Simulation summary

Within ωB97M-V//ωB97X-D3(BJ), gaseous Te(SiMe3) (name: (trimethylsilyl)tellurium) is found to have a Te 5p weight in the hole orbital created by vertical ionization of 94 % and an RMS radius of the vertically ionized orbital of 1.7 Å. gaseous TeH(NMe2) (name: (dimethylamido)hydridotellurium) was studied in ωB97M-V//ωB97X-D3(BJ), where its Te 5p weight in the hole orbital created by vertical ionization equals 97 % and its RMS radius of the vertically ionized orbital equals 1.6 Å. gaseous Te(SiMe3)F (name: fluoro(trimethylsilyl)tellurium) was studied in ωB97M-V//ωB97X-D3(BJ), where its Te 5p weight in the hole orbital created by vertical ionization equals 88 %, its F 2p weight in the hole orbital created by vertical ionization equals 6 % and its RMS radius of the vertically ionized orbital equals 1.7 Å. gaseous Te(OH)(OMe) (name: hydroxo(methoxo)tellurium) was studied in ωB97M-V//ωB97X-D3(BJ), where its Te 5p weight in the hole orbital created by vertical ionization equals 88 %, its O 2p weight in the hole orbital created by vertical ionization equals 8 % and its RMS radius of the vertically ionized orbital equals 1.6 Å. gaseous TeHBr (name: bromohydridotellurium) was studied in ωB97M-V//ωB97X-D3(BJ), where its Te 5p weight in the hole orbital created by vertical ionization equals 83 %, its Br 4p weight in the hole orbital created by vertical ionization equals 17 % and its RMS radius of the vertically ionized orbital equals 1.8 Å. gaseous TeMe(CF3) (name: methyl(trifluoromethyl)tellurium) was studied in ωB97M-V//ωB97X-D3(BJ), where its Te 5p weight in the hole orbital created by vertical ionization equals 94 % and its RMS radius of the vertically ionized orbital equals 1.6 Å. Within ωB97M-V//ωB97X-D3(BJ), gaseous TeMe(vinyl) (name: methyl(vinyl)tellurium) is found to have a Te 5p weight in the hole orbital created by vertical ionization of 82 %, a C 2p weight in the hole orbital created by vertical ionization of 15 % and an RMS radius of the vertically ionized orbital of 1.9 Å. Within ωB97M-V//ωB97X-D3(BJ), gaseous TeBr (name: tellurium monobromide) is found to have a Te 5p weight in the hole orbital created by vertical ionization of 86 %, a Br 4p weight in the hole orbital created by vertical ionization of 14 % and an RMS radius of the vertically ionized orbital of 1.8 Å.